TmRhSn (space group P-62m) by DFT (r2SCAN) → plasma frequency 3.41 eV, rms electron group velocity at E_F 4.18 ×10⁵ m/s, product of resistivity and mean free path 19.8 ×10⁻¹⁶ Ω m², min. plasma freq. 3.02 eV, highest plasma frequency ω_p in any direction 4.09 eV, product of resistivity and electron mean free path along the most favourable axis 14.1 ×10⁻¹⁶ Ω m²
K2TmSbTe4 (space group P2/m) by hybrid DFT (HSE06) (remark: 4f levels left out) → theoretical energy gap 1.75 eV